Simulation summary

## cubic boron nitride, Mg_B-Vac_N complex, charge -1, spin 1/2, about Cs symmetry, nucleus: B with 3 N at 1.52 to 1.61 Å, 2.75 Å from the atom with the most spin, mean of 2 alike
DFT-HSE06 results
¹¹B quadrupolar coupling constant C_Q: -0.74 MHz
EFG asymmetry parameter η: 0.30
local spin population from Voronoi analysis: 0.080 electrons
PAW-sphere s spin population of the atom: 0.010 electrons
net p-electron spin within the atom's projector augmented-wave sphere: 0.035 electrons